DFT results

Within transition-state theory on PBE0-D3(BJ), the gas-phase reaction In(tBu)Cl2 → InHCl2 + Me2C=CH2 (remark: not checked against measurements) is found to have a common logarithm of the unimolecular rate coefficient in the high-pressure limit (s⁻¹), 200 °C of -10.6, a common logarithm of the unimolecular rate coefficient in the high-pressure limit (s⁻¹), 300 °C of -6.5 and a common logarithm of the unimolecular rate coefficient in the high-pressure limit (s⁻¹), 400 °C of -3.6.
Within transition-state theory on CCSD(T)//PBE0-D3(BJ), the gas-phase reaction SiH3Br → SiH2 + HBr (remark: not checked against measurements; the saddle lies below the separated products) is found to have a common logarithm of the unimolecular rate coefficient in the high-pressure limit (s⁻¹), 200 °C of -18.0, a common logarithm of the unimolecular rate coefficient in the high-pressure limit (s⁻¹), 300 °C of -12.3 and a common logarithm of the unimolecular rate coefficient in the high-pressure limit (s⁻¹), 400 °C of -8.2.
Within transition-state theory on PBE0-D3(BJ)//ωB97M-V, the gas-phase reaction BiH2(iPr) → BiH3 + propene (remark: not checked against measurements) is found to have a common logarithm of the unimolecular rate coefficient in the high-pressure limit (s⁻¹), 200 °C of -9.1, a common logarithm of the unimolecular rate coefficient in the high-pressure limit (s⁻¹), 300 °C of -5.1 and a common logarithm of the unimolecular rate coefficient in the high-pressure limit (s⁻¹), 400 °C of -2.3.
the gas-phase reaction ZnH(nPr) → ZnH2 + propene was studied in transition-state theory on CCSD(T)//PBE0-D3(BJ) (remark: not checked against measurements), where its common logarithm of the unimolecular rate coefficient in the high-pressure limit (s⁻¹), 200 °C equals -6.5, its common logarithm of the unimolecular rate coefficient in the high-pressure limit (s⁻¹), 300 °C equals -3.1 and its common logarithm of the unimolecular rate coefficient in the high-pressure limit (s⁻¹), 400 °C equals -0.7.